Computed values

Crystal  Space group  System  Functional  Remark  Result
zinc-blende AlAs  F-43m  Te on As's site next to interstitial H, charge 0, C3v symmetry, local vibrational mode: the highest of 2, mainly a stretch of Al-H  r²SCAN  -  fraction of the mode's kinetic energy localized on the defect's H atom 0.98; modal KE fraction (Al neighbour, 1.67 Å from defect H) 0.02; vibration angle of the defect's H atom from a ⟨111⟩ direction 0 deg
gas-phase conversion of HfI<sub>4</sub> to Hf(CH<sub>3</sub>CH<sub>2</sub>O)I<sub>3</sub> via protonolysis by CH<sub>3</sub>CH<sub>2</sub>OH with release of HI  -  -  ωB97M-V//ωB97X-D3(BJ)  this method missed its lab check on transition metals' reaction enthalpies  298 K reaction enthalpy -34.3 kJ mol⁻¹; ΔG<sub>r</sub> at 1 bar and 100 °C -35.2 kJ mol⁻¹; ΔG<sub>r</sub> at 1 bar and 200 °C -35.2 kJ mol⁻¹; ΔG<sub>r</sub> at 1 bar and 300 °C -35.2 kJ mol⁻¹; ΔG<sub>r</sub> at 1 bar and 400 °C -35.2 kJ mol⁻¹
amorphous GaZnO_x (Ga/Zn = 1/2)  -  O atom (bonded to 4 Zn; 2.85 Å from the defect) at an O vacancy holding one H (charge -1; as H on metal; the missing O was bonded to 1 Ga and 3 Zn; nearest metals Zn at 1.3 Å, Ga at 1.7 Å, Zn at 2.0 Å, Zn at 2.1 Å and Zn at 3.2 Å)  LAK on r2SCAN geometries  such values missed their lab check; a learned potential made the glass; it may ionize in a larger cell; metals trap two of the electrons, and in HSE06 such forms are almost never as stable as charge +1  NQCC C_Q for ¹⁷O 5.36 MHz
fluorine-terminated silicon (100) in the 2×1 reconstruction (one F at each end of every dimer)  -  one impact of a neutral 25 eV Xe atom, impinging normally, impact parameters 1.31 Å (Si, 2.5 Å below the top) and 0.63 Å (Si, 3.9 Å below the top), slab 0 K  r2SCAN+rVV10 on r2SCAN geometries  not checked against measurements; a longer run might end differently; one trajectory, not a mean  residual energy change of the relaxed slab with the Xe and everything it emitted, at rest, versus the pristine slab and the isolated projectile 10.63 eV
fluorinated wurtzite ZnO(10-10) slab, 11.9 F per nm²  -  surface O atom (bonded to 3 Zn; 2.7 Å below the adsorbate-free surface's top heavy atom) beside intact adsorbed iPrOH, surface coverage 0.75 nm⁻²  r2SCAN on r2SCAN+rVV10 geometries  the surface is metastable, as it has a lower form; a bond of the surface opens  initial-state Bader charge of O (no core hole) -1.24 e; Bader charge on O in the core-hole state, including the charge of the hole -0.77 e
rutile TiO<sub>2</sub>  P4<sub>2</sub>/mnm  Ir<sub>Ti</sub> defect, charge 0, spin 1/2, about C2h symmetry, nucleus: Ir with 6 O at 1.96 to 2.02 Å, part of the defect and with the most spin  DD-PBE0 on HSE06 geometries  transition-metal guests' couplings missed their lab check; the orbital term is left out, and may be large; the isotropic part lacks core polarization  anisotropic ¹⁹³Ir hyperfine constant b (A∥ = a + 2b) -20.3 MHz
bare β-Si3N4(10-10)  -  etch step CH2F2(g) → CH2F (on 1 N) + F (on 1 Si), with the surface's N-Si parted (CH2F2 breaking its C-F bond), 1.32 nm² cell  RPBE//r2SCAN+rVV10  not checked against measurements  reaction energy ΔE<sub>r</sub> (product relative to isolated reactants) -3.92 eV
thermal Ir ALD on Ir(100) using CpIr(CO)2 followed by H<sub>2</sub>O  -  doses: 10 Pa for 2 s then 100 Pa for 10 s, with 5 s purges  a mean-field microkinetic model on RPBE//rev-vdW-DF2 (worse than guessing on published processes)  this model missed its lab check; the precursor already loosens a ligand as it lands; the model has no sink for the precursor's carbon, so any that stays limits growth  low-temperature edge of the ALD window for temperatures scanned from 50 to 400 °C 350 °C
subsurface interstitial F under the N-terminated ε-TaN(10-11) surface  -  the most weakly bound atom of an adsorbed layer of 9.5 F atoms/nm² (8 per cell), with the others left on the surface, most stable site 2.15 to 4.3 Å deep  rev-vdW-DF2  -  maximum displacement of a substrate atom due to all F atoms in the supercell 0.29 Å; host deformation energy E<sub>def</sub> (per cell, all F atoms combined) 2.37 eV
amorphous 1:4:1 indium-gallium-zinc oxide  -  Ga atom (bonded to 5 O at 1.85 to 2.17 Å), sample 6, generated by quenching, no defect introduced  r2SCAN with semicore states  such values missed their lab check; a learned potential made the glass  ⁷¹Ga quadrupole coupling constant (C_Q) -32.7 MHz
O adsorbed on clean Ag(100), coverage 12.0 nm⁻²  -  1.33 nm² surface cell  r2SCAN+rVV10  a rebuilt layer, which a real surface needn't reach; from a provisional projection  ⟨ICOHP⟩ of intact Ag–Ag back bonds, before modification, surface Ag sites taking up 2 added O -0.62 eV; average back-bond ICOHP to Ag after surface modification (unbroken bonds, surface Ag with 2 added O) -0.39 eV
amorphous 3:2:1 indium-gallium-zinc oxide  -  O atom (bonded to 2 In and 2 Zn; 3.52 Å from the defect) at an O vacancy (charge 0; the missing O was bonded to 1 In, 2 Ga and 1 Zn; nearest metals Ga at 1.8 Å, In at 1.8 Å, Zn at 2.5 Å, Ga at 2.5 Å and Ga at 3.5 Å)  r²SCAN  such values missed their lab check; a learned potential made the glass  NQCC C_Q for ¹⁷O 3.06 MHz; η<sub>Q</sub> 0.72